In3PAsSb (Imm2) | DFT (PBEsol) | lattice constant a: 4.350 Å | b-axis length: 4.350 Å | c-axis lattice parameter: 18.59 Å
Ge2Si3 (Cm) | DFT (PBEsol) | lattice constant a: 12.97 Å | b-axis length: 3.912 Å | c-axis lattice parameter: 9.583 Å
SnSi5C6 (P3m1), B at the Si position (BSi) (site 5 of 5), 1 out of 20 | DFT (PBEsol) | lattice constant a: 3.136 Å | c-axis lattice parameter: 15.55 Å | ⟨d⟩ from the doped site to its 4 NNs: 1.791 Å | relative change in mean atomic volume: -1.494 %
Cr5Te8 (P-3m1) | DFT (PBE) | lattice constant a: 7.872 Å | c-axis lattice parameter: 6.164 Å
Hf3Ti2N5 (C2/m) | DFT (PBE) | lattice constant a: 10.42 Å | b-axis length: 3.149 Å | c-axis lattice parameter: 7.697 Å | density: 10.59 g/cm^3 | nearest-neighbor distance averaged over all atoms: 2.184 Å | lattice angle β of the conventional cell: 119.4 °
ε-dititanium nitride (P42/mnm) | DFT (PBE) | lattice constant a: 4.954 Å | c-axis lattice parameter: 3.035 Å [measured: a = 4.945, c = 3.034 Å (rutile)]
Ta3Nb5N8 (Pm), Pb at the Nb position (PbNb) (site 5 of 5), 20% Pb substitution | DFT (PBEsol) | lattice constant a: 5.205 Å | b-axis length: 5.609 Å | c-axis lattice parameter: 6.058 Å | ⟨d⟩ from the doped site to its 6 NNs: 2.434 Å | relative change in mean atomic volume: 5.871 %
ZrCo2 (Fd-3m) | DFT (PBEsol) | lattice constant a: 6.796 Å [measured: a = 6.951 Å (MgCu2 type (C15))]